DFT results

[r2SCAN + T-matrix and Boltzmann transport] 4H-CSi (space group P63mc, hexagonal), Nb_Si, 4H polytype, quasi-cubic (k) Si site, charge +1, no free-carrier scattering, 1e20 defects/cm³, averaged over directions (remark: this method missed its lab check on dopants that give free carriers; the defect's scattering is probably a little low): κ_L (300 K, defect IFC perturbation only) = 266 W/mK